Simulation summary

PdTe<sub>4</sub> (#123) by r2SCAN+rVV10 => mass density 7.22 g/cc, energy relative to the most stable decomposition products 255 meV per atom, cohesive energy E<sub>c</sub> 2.85 eV atom⁻¹, total DOS at the Fermi energy 0.57 per eV per atom